DFT results

At the WC level, ordered FeCo₂Al₀.₅Ga₀.₅ in P4/mmm, #123 ((1+1) SL) shows a density of states N(E) averaged over approximately EF ± 0.4 eV of 0.465 states/eV per atom, a spin polarization near the Fermi level of -5.61 % and a maximum local spin moment of 2.763 μB.
At the r²SCAN level, TaTiW2 in P4/mmm (1 + 1 superlattice) shows a density of states N(E) averaged over approximately EF ± 0.4 eV of 1.143 states/eV per atom.
According to rSCAN, the La-Y-Ag compound LaYAg₂ in Fm3̄m, #225 has a density of states N(E) averaged over approximately EF ± 0.4 eV of 0.842 states/eV per atom.
At the mBEEF level, scandium bismuthide (ScBi) in P6₃/mmc, #194 shows a density of states N(E) averaged over approximately EF ± 0.4 eV of 0.241 states/eV per atom.
At the r²SCAN level, the Pt-Ni compound Pt₂Ni in I4/mmm, #139 shows a density of states N(E) averaged over approximately EF ± 0.4 eV of 0.881 states/eV per atom, a spin polarization near the Fermi level of -46.50 %, a maximum local spin moment of 1.074 μB and an element-resolved orbital moment for the most magnetic element of 0.020 μB.
At the AM05 level, the Ir-Pb compound Ir₂Pb₃ in P3̄m1, #164 shows a density of states N(E) averaged over approximately EF ± 0.4 eV of 0.498 states/eV per atom.
At the HLE17 level, Zr₃Hf₃Ge₂N in P31m, #157 ((1+1) SL) shows a density of states N(E) averaged over approximately EF ± 0.4 eV of 0.834 states/eV per atom.
At the GGA-PBEsol level, the lanthanum ruthenium germanide LaRuGe in P4/nmm, #129 shows a density of states N(E) averaged over approximately EF ± 0.4 eV of 0.710 states/eV per atom, a polycrystalline shear modulus in the Voigt-Reuss-Hill approximation of 37.77 GPa, an isotropic Young's modulus in the Voigt–Reuss–Hill (VRH) scheme of 97.86 GPa, an elastic stiffness constant C11 of 170.3 GPa, an elastic stiffness constant C12 of 73.66 GPa and an elastic stiffness constant C13 of 42.37 GPa.
At the r²SCAN level, the Rh-Cu-Ni compound Rh₂Cu₃Ni₃ in Pmmm, #47 ((1+1) SL) shows a density of states N(E) averaged over approximately EF ± 0.4 eV of 1.108 states/eV per atom, a spin polarization near the Fermi level of -36.37 % and a maximum local spin moment of 0.668 μB.
According to WC, the Sc-Au-Cd compound Sc₂AuCd in P4/mmm, #123 has a density of states N(E) averaged over approximately EF ± 0.4 eV of 0.941 states/eV per atom.
According to TM, the barium gold aluminum arsenide Ba₂Au₃Al₄As in P4̄m2, #115 has a density of states N(E) averaged over approximately EF ± 0.4 eV of 0.521 states/eV per atom.
At the GGA-PBEsol level, the Ti-Mo-Co compound Ti₂MoCo in P4/mmm, #123 shows a density of states N(E) averaged over approximately EF ± 0.4 eV of 0.916 states/eV per atom, a spin polarization near the Fermi level of -1.68 % and a maximum local spin moment of 0.453 μB.
At the BLYP level, BaZn2Bi2 in I4/mmm shows a density of states N(E) averaged over approximately EF ± 0.4 eV of 0.268 states/eV per atom.
At the HISS level, tungsten diboride (WB₂) in R3̄m, #166 shows a density of states N(E) averaged over approximately EF ± 0.4 eV of 0.112 states/eV per atom.
According to r²SCAN, ordered Sn₃Te₀.₅Se₀.₅ in Pmm2, #25 ((2+2) SL) (remark: doubtful: differences from other cells or methods may come from unequal k-meshes, smearings or other settings) has a density of states N(E) averaged over approximately EF ± 0.4 eV of 0.364 states/eV per atom.
At the GGA-PBEsol level, the Fe-Ru-Rh-Pt compound Fe₂RuRhPt₂ in P4mm, #99 ((1+1) SL) (remark: not the ground state) shows a density of states N(E) averaged over approximately EF ± 0.4 eV of 1.167 states/eV per atom, a spin polarization near the Fermi level of 7.27 %, a maximum local spin moment of 2.646 μB, a spin-orbit-induced magnetic anisotropy energy (positive for an easy axis) of 0.139 meV per atom, a volumetric magnetocrystalline anisotropy Kmc (positive for easy axis, negative for easy plane) of 1.693 MJ/m³ and an element-resolved orbital moment for the most magnetic element of 0.054 μB.
At the LDA level, Nb2NiRu in Pmmm (3 + 3 superlattice) shows a density of states N(E) averaged over approximately EF ± 0.4 eV of 1.026 states/eV per atom.
At the TM level, AsTe in Fm-3m shows a density of states N(E) averaged over approximately EF ± 0.4 eV of 0.505 states/eV per atom.
At the WC level, Mg5Y in Cmmm shows a density of states N(E) averaged over approximately EF ± 0.4 eV of 0.628 states/eV per atom.
At the SCAN level, the La-Ag-Pb compound LaAg₂Pb₂ in I4/mmm, #139 shows a density of states N(E) averaged over approximately EF ± 0.4 eV of 0.302 states/eV per atom.
According to LAK, Pt3Au in Pm-3m (remark: doubtful) has a density of states N(E) averaged over approximately EF ± 0.4 eV of 1.079 states/eV per atom.
According to LDA, the La-Y-Rh-In compound LaYRh₂In₄ in Amm2, #38 ((1+1) SL) has a density of states N(E) averaged over approximately EF ± 0.4 eV of 0.519 states/eV per atom.
At the LDA level, Ni₂PtCuCo₂Si₆ in Pm, #6 ((1+1) SL) shows a density of states N(E) averaged over approximately EF ± 0.4 eV of 0.461 states/eV per atom.
According to r2SCAN+rVV10, ordered NbTaAl₀.₅Ga₀.₅ in P3̄m1, #164 ((2+2) SL) has a density of states N(E) averaged over approximately EF ± 0.4 eV of 0.672 states/eV per atom.